A neutral Pd monovacancy in monoclinic PdRhBa₆ (C2/m, monoclinic) (32 atoms per supercell, pure elements as reference) was studied in DFT-PBEsol, where its E_f equals 1.00 eV.

Within MACE-MPA-0 (machine-learned potential), a neutral Ge monovacancy (next to 10 Ni) in trigonal Ni₆CoGe₄ (P3m1, trigonal) (33 atoms per supercell, pure elements as reference) is found to have an E_f of 1.19 eV.

A neutral Cd vacancy (site 3 of 4) in MgCd4S3Se2 (P1) (30-atom cell, from the pure elements) was studied in mBEEF (remark: doubtful: it includes the strain energy of another functional's geometry), where its E_f equals 4.01 eV.

A neutral Nb monovacancy (site 2 of 5) in tetragonal SnNb₁₄Ta (P4/mmm, tetragonal) (32 atoms per supercell, pure elements as reference) was studied in r2SCAN+SOC (remark: doubtful: it includes the strain energy of another functional's geometry), where its E_f equals 2.31 eV.

Within PET-OMAD-S (machine-learned potential), a neutral Ge monovacancy (next to 2 S, 3 Se and 1 Te) in triclinic Ge₃SSeTe (P1, triclinic) (36 atoms per supercell, pure elements as reference) is found to have an E_f of 0.11 eV.

Within MS0, a neutral Hf monovacancy in orthorhombic TiHfSi₂O₈ (C222, orthorhombic) (48 atoms per supercell, pure elements as reference) (remark: doubtful: it includes the strain energy of another functional's geometry) is found to have an E_f of 15.14 eV.

A neutral O monovacancy (site 1 of 8) in monoclinic Zr₄Sr₃BaO₁₂ (Pm, monoclinic) (40 atoms per supercell, pure elements as reference) was studied in DFT-PBEsol, where its E_f equals 6.72 eV.

A neutral Se monovacancy (3-fold site) in orthorhombic Ga₂Se₃ (45-site supercell, μ_Se at the Se-rich limit) was studied in PET-OMat-S (machine-learned potential), where its E_f equals 2.71 eV.